Computed values

Crystal; Case; Functional; Remark; Result
unsupported 6-cation-layer (111) slab cleaved from ferroelectric o-ZrO2 (Pca21); polar axis c, with 1 × (OH⁻ added on the positive face and H⁺ added on the negative face) per 46 Å² cell; r2SCAN+rVV10; "not checked against measurements; sensitive to the arrangement of H"; "difference in vacuum energy level, positively poled face minus negatively poled face 0.44 eV; ionization energy shift with respect to the bare film (referenced to the bulk band edge, average of both faces) -0.78 eV"
a free-standing (101) film of 6 cation layers cut from polar orthorhombic (Pca21) Hf0.5Zr0.5O2; polar axis c, Hf and Zr in alternate planes, 1×2 cell, with 1 × (O²⁻ added on the positive face and O²⁻ taken off on the negative face) per 74 Å² cell; HSE06 on r2SCAN+rVV10 geometries; not checked against measurements; difference in vacuum energy level, positively poled face minus negatively poled face 0.39 eV